Computed values

We ran DFT (r2SCAN) on BaO8P2Rh (C2/m) and found that its Ba 5d partial density of states at the Fermi level per eV per Ba atom is 0.017, its Rh 4d partial density of states at the Fermi level per eV per Rh atom is 1.38, its P 3p partial density of states at the Fermi level per eV per P atom is 0.010 and its O 2p partial density of states at the Fermi level per eV per O atom is 0.15.

When AlNiPtZr (F-43m) is calculated with DFT (r2SCAN), the Zr 4d partial density of states at the Fermi level per eV per Zr atom is 0.77, the Ni 3d partial density of states at the Fermi level per eV per Ni atom is 0.90, the Pt 5d partial density of states at the Fermi level per eV per Pt atom is 0.34 and the Al 3p partial density of states at the Fermi level per eV per Al atom is 0.38.

We ran r2SCAN+rVV10 on Bi3SeTe2 (P-3m1) and found that its Bi 6s partial density of states at the Fermi level per eV per Bi atom is 0.002, its Bi 6p partial density of states at the Fermi level per eV per Bi atom is 0.041, its Te 5s partial density of states at the Fermi level per eV per Te atom is 0.007, its Te 5p partial density of states at the Fermi level per eV per Te atom is 0.007 and its Se 4p partial density of states at the Fermi level per eV per Se atom is 0.005.

When Cu4Zn4Zr (I4/mmm) is calculated with DFT (r2SCAN), the Zr 4d partial density of states at the Fermi level per eV per Zr atom is 1.25, the Cu 3d partial density of states at the Fermi level per eV per Cu atom is 0.13 and the Zn 3d partial density of states at the Fermi level per eV per Zn atom is 0.009.

When BaAuZn (P63/mmc) is calculated with DFT (r2SCAN), the Ba 5d partial density of states at the Fermi level per eV per Ba atom is 1.02, the Au 5d partial density of states at the Fermi level per eV per Au atom is 0.058 and the Zn 3d partial density of states at the Fermi level per eV per Zn atom is 0.005.

When MoNb12Sn3 (Pmmm) is calculated with DFT (r2SCAN), the Nb 4d partial density of states at the Fermi level per eV per Nb atom is 0.92, the Mo 4d partial density of states at the Fermi level per eV per Mo atom is 0.36, the Sn 5s partial density of states at the Fermi level per eV per Sn atom is 0.025 and the Sn 5p partial density of states at the Fermi level per eV per Sn atom is 0.16.

When AuC2Sc4 (Cmcm) is calculated with DFT (r2SCAN), the Sc 3d partial density of states at the Fermi level per eV per Sc atom is 0.60, the Au 5d partial density of states at the Fermi level per eV per Au atom is 0.045 and the C 2p partial density of states at the Fermi level per eV per C atom is 0.14.

When ScTi3 (Pmm2) is calculated with DFT (r2SCAN), the Sc 3d partial density of states at the Fermi level per eV per Sc atom is 0.34 and the Ti 3d partial density of states at the Fermi level per eV per Ti atom is 0.71.